Computed values

Crystal	System	Method	Remark	Tensile surface stress along the 5.90 Å in-plane lattice vector (compression negative) [N/m]	Surface stress f⊥ (perpendicular to the 5.90 Å cell edge, positive for tension) [N/m]	Magnitude of the surface shear stress along the 5.90 Å cell edge [N/m]
freestanding (110)-oriented rutile TiO2 (P42/mnm) film 4 cation layers thick	2×1 cell, with 2 HCl taken up on each face per 38 Å² cell	r2SCAN+rVV10	not checked against measurements	-2.13	0.22	0.01